Computed values

Within PBEsol ΔSCF on r²SCAN+rVV10 geometries, a surface Si atom (bonded to H and 2 Si, and to O of the adsorbate; 1.4 Å below the adsorbate-free surface's top heavy atom) beside reacted SOCl2 (split into Cl2S (with no bond to the surface) and O (on Si)) on (OH + H)/Si(100)-(2×1) (one pair per dimer, all OH on one side of the row) (coverage 0.85 × 10¹⁴ cm⁻²) (remark: its lab check passed, but had no case like this; the surface is metastable, as it has a lower form; other products may be lower) is found to have a Si 2p3/2 BE (vs. E_vac of the adsorbate-free surface, one-point calibration to experiment) of 104.73 eV and a Si 2p3/2 binding energy shift relative to the substrate peak of 1.02 eV.
Within r²SCAN+rVV10, an orthorhombic (Pca2_1) ZrO2(001) ferroelectric capacitor with Ir(110) electrodes at zero bias (8 cation planes thick, fcc Ir strained to fit the film, abrupt single-domain model, polarization counted from cubic fluorite, polarized from bottom to top, with one O moved from the film's outermost layer into the electrode at the bottom interface, one per 80 Å², neutral cell, planes counted from the interface that the polarization points away from) (remark: not checked against measurements) is found to have a band shift ΔE in cation layer 7 (defective minus pristine, Fermi levels aligned) of -0.01 eV and a band shift ΔE in cation layer 8 (defective minus pristine, Fermi levels aligned) of 0.01 eV.
Within G0W0@ωB97X-D3(BJ)//ωB97X-D3(BJ), gaseous Mn(EtCp)(OH) (name: (ethylcyclopentadienyl)(hydroxo)manganese) (remark: not checked against measurements) is found to have a negative of the energy of occupied level 25 relative to vacuum, counted from the highest, degenerate levels grouped of 15.2 eV, a negative of the energy of occupied level 26 relative to vacuum, counted from the highest, degenerate levels grouped of 15.5 eV, a negative of the energy of occupied level 27 relative to vacuum, counted from the highest, degenerate levels grouped of 15.5 eV, a negative of the energy of occupied level 28 relative to vacuum, counted from the highest, degenerate levels grouped of 15.6 eV, a negative of the energy of occupied level 29 relative to vacuum, counted from the highest, degenerate levels grouped of 16.8 eV and a negative of the energy of occupied level 30 relative to vacuum, counted from the highest, degenerate levels grouped of 17.7 eV.
Within RPBE, substitutional Mn on Ni sites at the Σ11 (113)[1-10] symmetric tilt grain boundary of fluorite-type NiSi2 (one segregated atom for every 0.72 nm² of boundary) (remark: not checked against measurements) is found to have a min E_seg vs. substitutional solute in bulk NiSi2 (E_seg < 0: segregation favored) of 0.34 eV.
Within hybrid DFT (HSE06), C replacing In (C_In) in cubic ordered In0.25Al0.75P (P-43m) (alloy with ordered site occupancies) (remark: a charge may not be stable; this method missed its lab check on levels) is found to have a PL band width W(300 K) for hole capture by the 0 state of 0.52 eV.
Within PBEsol on HSE06 geometries, Mn replacing Sn (Mn_Sn) in rutile stannic oxide (charge +1, spin 2, about C2v symmetry, nucleus: Sn with 6 O at 2.05 to 2.11 Å, 3.59 Å from the atom with the most spin, mean of 2 alike) (remark: the isotropic part lacks core polarization) is found to have an a_iso(¹¹⁹Sn) of -16.0 MHz and an anisotropic part (A∥ − a)/2 of the ¹¹⁹Sn hyperfine interaction of -1.18 MHz.
an extra Rh atom in borophosphosilicate glass with three B and two P to 14 Si (charge +3, Fermi level at mid-gap, mean over cells' lowest sites) was studied in r²SCAN+rVV10 on r²SCAN geometries (remark: not checked against measurements; the glass is a bond-switching model), where its solution energy referenced to bulk Rh equals 9.05 eV and its solution energy relative to a free Rh atom equals 3.26 eV.
Within HISS, a vacancy on the In sublattice next to Ga replacing In (V_In–Ga_In) in bixbyite indium sesquioxide (Ia-3) (In sites with 6 O ligands, mean bond length 2.18 Å, and 6 O ligands, mean bond length 2.19 Å, net spin moment 1 μB when the charge is -2 and 0 μB when it is -3, metastable geometry at charge -2) (remark: one charge is never the lowest (negative U); the host also self-traps holes; such barriers missed their lab check, and real ones can be far lower) is found to have a Marcus barrier for hole capture in charge state -3 of 0.17 eV.
Y replacing Sn next to K replacing Sn (Y_Sn–K_Sn) in alpha-stannous oxide (charge 0, atom: Y with 4 O at 2.15 to 2.25 Å, part of the defect) was studied in r²SCAN ΔSCF (remark: such values missed their lab check, which had only other elements; less sure, as charge may have moved towards the hole), where its Y 3d core-level binding energy shift relative to substitutional Y on the Sn site in charge state +1 equals -0.42 eV and its final-state relaxation contribution to the Y 3d BE shift (reference: Y on the Sn sublattice at charge +1) equals 0.07 eV.
Within PBEsol on HSE06 geometries, Co replacing Ti (Co_Ti) in anatase (titania) (charge +1, spin 1, about Cs symmetry, nucleus: Ti with 6 O at 1.93 to 1.97 Å, 3.72 Å from the atom with the most spin) (remark: a lower, rearranged state exists; another electronic state than HSE06's) is found to have a N↑ − N↓ in the atom's Voronoi cell of 0.004 electrons.
polar orthorhombic (Pca21) Hf0.5Zr0.5O2 with Zn on 3.12% of the cation sites and W on 3.12% of the cation sites (stress-free, one quasi-random Hf15Zr15ZnWO64 cell, uniform polarization reversal with the polar and spacer layers swapping roles) was studied in r²SCAN+rVV10 (remark: not checked against measurements; another path to the same state is lower), where its ferroelectric switching barrier equals 77.8 meV per formula unit.
the reaction WCl6* + BH2* → WCl5* + BH2Cl* on W(110) was studied in harmonic transition-state theory on optB88-vdW//rev-vdW-DF2 (remark: the same calculation in rev-vdW-DF2 missed its lab check on barriers; only an estimate, as no saddle converged; further bonds break past the saddle), where its 200 °C forward rate constant per site at unit coverages, log10(k/s⁻¹) equals 12.5, its 300 °C forward rate constant per site at unit coverages, log10(k/s⁻¹) equals 12.5, its 400 °C forward rate constant per site at unit coverages, log10(k/s⁻¹) equals 12.5 and its base-10 logarithm of the per-site reverse rate constant in s⁻¹ at 300 °C and unit coverages equals -11.5.
The reaction H* + H* → H2(g) (recombinative desorption) at two bonded surface atoms (Al-H and As-H) on (110)-oriented AlAs surface, otherwise free of adsorbates (1.36 nm² supercell) was studied in RPBE//r²SCAN+rVV10 (remark: r2SCAN+rVV10 missed its lab check on barriers; a higher saddle may lie on the way), where its activation energy E_a equals 1.09 eV and its ΔE‡_rev (adsorbed products → TS) equals 1.08 eV.
Within r²SCAN with half a core hole, an O atom (neighbours Zn at 1.95 Å (which has 4 O), In at 2.10 Å (5 O), In at 2.17 Å (5 O), Zn at 2.21 Å (5 O)) in amorphous In-Ga-Zn-O (In:Ga:Zn = 3:1:2) (quenched structure 6, no defects, broadening of 1 eV, energy axis shifted so the ZnO peak matches experiment) (remark: such values missed their lab check; a learned potential made the glass) is found to have a X-ray absorption onset E_onset at the O K edge (0.25 Mb criterion) of 531.56 eV, a normalized first moment of the O K-edge XAS spectrum over 528–548 eV of 538.43 eV, a 1st peak energy in O K-XANES (of 2 peaks) of 535.3 eV and an O K-edge absorption peak energy (2nd of 2 peaks) of 546.0 eV.
The etch step CCl4(g) → CCl3 (on 2 Ni) + Cl (on 1 Ni), where the CCl3 is held only through its Cl, with no bond from its C to the surface (CCl4 breaking its C-Cl bond) on bare NiO(100) (1.38 nm² cell) was studied in RPBE//r²SCAN+rVV10 (remark: not checked against measurements; no Hubbard U), where its adsorption energy E_ads prior to reaction, with negative values for exothermic adsorption equals 0.40 eV, its energy change from the separated reactants to the product equals 0.67 eV and its reaction energy ΔE for the same dissociation step (most stable product found relative to the isolated reactants, possibly bonded differently than in the equation) equals -0.15 eV.
Within PBEsol on r²SCAN geometries, Pd diffusion via vacancies in cubic hafnium mononitride (Fm-3m) (substitutional on the Hf site, paired with a Hf vacancy, chemical potentials limited by the elemental phases or spontaneous vacancy formation, competing compounds neglected) (remark: the same calculation in r2SCAN missed its lab check; diffusion in real samples may be far faster) is found to have an activation energy for diffusion including vacancy formation in the hafnium-rich limit of 4.94 eV and an activation energy for diffusion including vacancy formation in the nitrogen-rich limit of 3.04 eV.